DFT results

Calculations on a neutral selenium-on-lead antisite defect (site 1 of 2) in monoclinic Pb2SeTe in No. 12 (36-atom cell) with GGA-PBEsol yield a calculated E_gap (HOMO-LUMO) of 0.000 eV.
With DFT-LDA, we obtain for monoclinic ScY3Te8 in No. 5 (remark: doubtful: it includes the strain energy of another functional's geometry) an enthalpy of mixing ΔH_mix from the Immm end members ScTe2 and YTe2 of 9.144 meV atom⁻¹.
With r²SCAN+rVV10, we obtain for a neutral silver vacancy in trigonal AgAu in No. 164 (36-atom cell, Au-rich) (remark: doubtful: it includes the strain energy of another functional's geometry) a defect formation enthalpy ΔH_f of 0.9 eV.
Calculations on the (010) surface of Lu2Pt in Pnma (4.6 Å film) with r2SCAN meta-GGA yield a WF of 2.9 eV.
Calculations on the monoclinic Cu2Au5(001) surface in No. 15 (3.6 Å film) with r2SCAN meta-GGA yield a surface energy per unit area of 1.2 J/m2.
With r²SCAN+rVV10+SOC, we obtain for triclinic Hg2MgSe2S in No. 1 a volume per atom of 27 Å3/atom.
Calculations on monoclinic RuHfGe in No. 9 with GGA-PBEsol yield an electronic DOS in a window of about ±0.4 eV centered on the Fermi energy of 0.378 states/eV per atom.
Calculations on monoclinic Zr3Sn2Se8 in No. 12 with PET-OMAD-S (machine-learned potential) yield a formation enthalpy of -1.0 eV/atom.